Calculated properties

Q: What does r2SCAN give for Y4SbS2 (space group Cmcm)?
A: The interband part of Im ε(ω) at a photon energy of 0.5 eV is 50, the interband part of Im ε(ω) at a photon energy of 0.75 eV is 47, the interband part of Im ε(ω) at a photon energy of 1 eV is 28, the interband part of Im ε(ω) at a photon energy of 1.25 eV is 18, the interband part of Im ε(ω) at a photon energy of 1.5 eV is 13 and the interband part of Im ε(ω) at a photon energy of 2 eV is 9.9.